First-principles data

| Crystal | System | Method | Remark | Relative energy ΔE referenced to 0.75 perovskite SrTiO<sub>3</sub> and 0.25 perovskite SrHfO<sub>3</sub> [meV per formula unit] |
|---|---|---|---|---|
| (001)-oriented SrTiO<sub>3</sub>/SrHfO<sub>3</sub> perovskite superlattice | 3:1 cation layers per repeat, no external stress | DFT-LDA | not checked against measurements | 46.0 |